crystal & symmetry & case & method & calculated smallest direct gap [eV] \\
\hline
AgAlO$_{2}$ (silver aluminium oxide) & P6$_{3}$/mmc, No. 194 & +1% biaxial strain in the (0001) plane & r2SCAN0 & 5.264 \\